r2SCAN molecular dynamics predicts that the recoil ejection of Cl from the surface of (001) face of monoclinic HfO₂, reconstructed while bare and then modified by replacing O with 2 Cl at 2.8 per nm² (kick along the outward normal to the Cl atom, which has 3 Cl-Hf bonds to the surface and lies 2.26 Å below the highest atom, 1.06 nm² cell at 0 K, one trajectory after a recoil of 7.568 eV) has an E_kin,⊥ of the Cl atom at 73.26 fs of 2.13 eV, an E_kin,⊥ of the Cl atom at 89.57 fs of 1.74 eV and an E_kin,⊥ of the Cl atom at 104.3 fs of 1.52 eV.